Task: estimate the DFT-r2SCAN result for RhPt₂Ge₃ (space group R3̄c, No. 167).
Answer: Ge 4p electron count per atom (filled states) 2.6 and normalized first moment of the occupied Ge 4p projected density of states about E_F -4.18 eV

Q: What does r2SCAN+rVV10 give for ZnAu2I4 (space group I-42m)?
A: The Au 5d electron count per atom (filled states) is 9.8, the gold 5d band centre (filled states only, valence band top at zero) is -2.91 eV, the Zn 3d electron count per atom (filled states) is 10, the zinc 3d band centre (filled states only, valence band top at zero) is -7.23 eV, the I 5p electron count per atom (filled states) is 5.4 and the iodine 5p band centre (filled states only, valence band top at zero) is -3.01 eV.